Formula; Space group; Case; Functional; Remark; Result
Cu2ZrSSeTe; P-1; neutral Se-on-Cu antisite (next to 1 Cu, 2 S, 2 Se and 2 Zr), 24-atom cell, from the pure elements; rVV10; doubtful: it includes the strain energy of another functional's geometry; defect formation energy 1.51 eV
Y2VIr3; R-3m, rhombohedral; -; HSE06; -; density of states within about 0.4 eV of the Fermi level 0.449 states/eV per atom
MgCd2HgS4; P3m1, trigonal; neutral Mg vacancy, 32-atom supercell; TM; doubtful: the moment doesn't fit the electron count, so bands are partly filled on this k-mesh; "computed widest gap near the Fermi level 0.881 eV; computed gap between filled and empty levels 0.000 eV"
Ag7Cu3 (101); P4/mmm, tetragonal; thickness t = 8.5 Å; EAM (force field); -; surface energy 1.12 J/m2
CaRh3O4; Pm-3n, cubic; -; PBEsol+DMFT; -; "largest lasting moment of a d shell in the paramagnet 0.206 μB; largest instantaneous moment of a d shell 1.201 μB"
ZrMoZn4; F-43m, cubic; Nb dopant on a Mo site, substitution level 1/4; TM; -; density of states within about 0.4 eV of the Fermi level 0.737 states/eV per atom
ScInAl6N8; C2/m; -; LDA; doubtful: it includes the strain energy of another functional's geometry; energy of formation -1.63 eV/atom
LiVF6; C2/m, monoclinic; O dopant on a F site (site 2 of 2), 16.7% O-doped; PBEsol+U+SOC; -; "net spin moment of the cell 1 μB; largest spin moment on one atom 0.659 μB; largest orbital moment on one atom, in size 0.002 μB"
CuSiF6; P-1, triclinic; O dopant on a F site (site 1 of 3), 16.7% O-doped; PBEsol; -; computed gap between filled and empty levels 0.334 eV
V2S3; P-1, triclinic; Se dopant on a S site (site 2 of 3), substitution level 1/18; SevenNet-l3i5 (machine-learned potential); doubtful; substitution energy 0.48 eV
Ga2BN3; Imm2, orthorhombic; neutral N vacancy (next to 1 B), pure-element reservoirs, 30-atom supercell; PBEsol; -; defect formation energy 3.63 eV
Mg2Fe3P; R-3m; -; PBEsol+DMFT; not the ground state; "largest lasting moment of a d shell in the paramagnet 1.176 μB; largest instantaneous moment of a d shell 1.995 μB"